First-principles data

| formula | space group | case | functional | computed energy band gap [eV] |
|---|---|---|---|---|
| (100) Pt4Zn3Ga surface | I4/mmm, no. 139 | 4.0 Å thick film | HSE06 | 0.00 |